Computed values

* VNi4Pd2 (P1, triclinic): DFT-r2SCAN volume per atom 12 Å^3/atom
* Y2MgPd4Ga3 (P-4m2, tetragonal): DFT-r2SCAN first-neighbor distance r(Pd–Ga) 2.48 Å, first-neighbor distance r(Mg–Pd) 2.64 Å, first-neighbor distance r(Y–Pd) 3.10 Å
* silver selenite (P21/c, monoclinic): DFT-r2SCAN E(VB) − E(VB−1) 0.00 eV
* Mg2GaCrN4 (Pmn21): DFT-r2SCAN elastic stiffness constant C44 76.4 GPa, elastic stiffness constant C55 70.6 GPa, elastic stiffness constant C66 51.8 GPa